r2SCAN run on MgCo (space group Fd-3m) finished: ΔV/V_0 on N insertion = 1.3 %, average binding energy of interstitial N = 1.42 eV, E_hull of the N-filled phase (that phase excluded from the hull) = 162 meV atom⁻¹, magnitude of the volume change per added N atom = 1.17 Å^3
r2SCAN run on Fe3Pd13 (space group Amm2) finished: ΔV/V_0 on N insertion = 6.4 %, average binding energy of interstitial N = -1.26 eV, nitrogen atoms accommodated per host formula unit = 2, E_hull of the N-filled phase (that phase excluded from the hull) = 157 meV atom⁻¹, magnitude of the volume change per added N atom = 7.41 Å^3